Calculated properties

| Compound | Space group | Case | Method | Remark | Formation enthalpy [eV per atom] |
|---|---|---|---|---|---|
| GaAl$_{2}$ | Immm, #71 | - | r2SCAN meta-GGA | doubtful: it includes the strain energy of another functional's geometry | 0.08 |
| CoNiSi2 | Pmc21 | - | r2SCAN meta-GGA | doubtful: it includes the strain energy of another functional's geometry | -0.46 |
| Pt$_{2}$GeSi | Pmma, #51 | - | DFT (PBEsol) | doubtful: it includes the strain energy of another functional's geometry | -0.49 |
| Sr$_{3}$ZrSn$_{2}$O$_{9}$ | Cmmm, #65 | - | DFT (PBEsol) | - | -2.67 |
| Fe$_{3}$Ni$_{5}$B$_{4}$ | Pm, #6 | - | DFT-LDA | doubtful: it includes the strain energy of another functional's geometry | -0.29 |
| Bi$_{3}$SbS$_{4}$Br$_{4}$ | Pm, #6 | - | PBE+D3(BJ) | - | -0.72 |
| Bi2Te3-type indium(III) telluride | R$\bar{3}$m, #166 | isolated sheet, 1 monolayer | SevenNet-l3i5 (machine-learned potential) | doubtful: it includes the strain energy of another functional's geometry | -0.25 |
| TiVGeSi$_{3}$ | C2, #5 | - | PET-OMAD-S (machine-learned potential) | - | -0.54 |
| YAlGe | Cmcm | - | DFT (PBEsol) | - | -0.73 |
| Si$_{3}$CGe$_{2}$ | I$\bar{4}$m2, #119 | - | DFT (PBE) | doubtful: it includes the strain energy of another functional's geometry | 0.29 |
| CoPdSi2 | P21 | - | DFT (PBE) | doubtful: it includes the strain energy of another functional's geometry | -0.40 |
| CsRbSe | P4/nmm, #129 | - | PW91 | doubtful: it includes the strain energy of another functional's geometry | -1.29 |